First-principles data

Formula & Space group & Functional & Remark & Result \\
\hline
CuFeNi$_{3}$Pt & P4mm, No. 99 & MACE-MPA-0 (machine-learned potential) & - & highest zone-centre vibration of the computed cell 251.6 cm⁻¹ \\
Ge$_{3}$S$_{2}$Sn$_{3}$Te$_{4}$ & Cm, No. 8 & r2SCAN & doubtful: the cells may differ in a second way, such as a distortion that only some of them made, so their differences needn't come from the stated change & highest zone-centre vibration of the computed cell 227.8 cm⁻¹ \\
scheelite calcium tungstate & - & PBEsol & - & highest zone-centre vibration of the computed cell 906.0 cm⁻¹ \\
Ga$_{3}$Li$_{3}$Pd$_{2}$PtZr$_{3}$ & Imm2, No. 44 & r2SCAN & - & highest zone-centre vibration of the computed cell 405.4 cm⁻¹; energy of mixing from LiZrPtGa and LiZrPdGa in the F-43m structure 0.493 meV/atom \\
KAlTe2 & I4/mcm & PBEsol+D3(BJ) & - & highest zone-centre vibration of the computed cell 344.9 cm⁻¹ \\
Br$_{3}$Cl$_{3}$Cs$_{2}$Li$_{4}$ & I222, No. 23 & HSE06 & - & highest zone-centre vibration of the computed cell 373.9 cm⁻¹; energy of mixing from CsLi2Br3 and CsLi2Cl3 in the P-4m2 structure 3.910 meV/atom \\
BaPtO3 & Cmcm & HSE06 & - & highest zone-centre vibration of the computed cell 638.7 cm⁻¹ \\
CdCl$_{2}$HgTl$_{2}$ & P-4m2, No. 115 & r2SCAN & - & highest zone-centre vibration of the computed cell 109.8 cm⁻¹; energy of mixing from HgTlCl and CdTlCl in the P4/nmm structure -3.808 meV/atom \\
AsIn$_{4}$N$_{2}$P & Cm, No. 8 & PET-MAD-S 1.6 (machine-learned potential) & - & highest zone-centre vibration of the computed cell 489.6 cm⁻¹; energy of mixing from In4N3P and In4As3P in the Cm structure 88.43 meV/atom \\
SnGe6C & Cm & r2SCAN & - & highest zone-centre vibration of the computed cell 625.6 cm⁻¹ \\
Rb3K3Hg3Te2Se & Imm2 & PBEsol & - & highest zone-centre vibration of the computed cell 114.8 cm⁻¹; energy of mixing from RbKHgTe and RbKHgSe in the F-43m structure -2.367 meV/atom \\
ZnS (zinc sulfide) & R-3m, No. 166 & HSE06+D3(BJ) & - & highest zone-centre vibration of the computed cell 374.9 cm⁻¹ \\
AgCuF$_{8}$Sr$_{2}$ & Fmmm, No. 69 & HSE06 & - & highest zone-centre vibration of the computed cell 474.9 cm⁻¹; largest spin moment on one atom 0.825 μB; energy of mixing from SrAgF4 and SrCuF4 in the I4/mcm structure -55.34 meV/atom \\
zinc-blende mercury selenide & - & PBEsol & - & highest zone-centre vibration of the computed cell 166.2 cm⁻¹ \\
pyrite-type germanium dioxide & - & r2SCAN & - & highest zone-centre vibration of the computed cell 715.6 cm⁻¹ \\
ordered CaSe$_{0.5}$S$_{0.5}$ & R-3m, No. 166 & PBEsol & - & highest zone-centre vibration of the computed cell 265.5 cm⁻¹ \\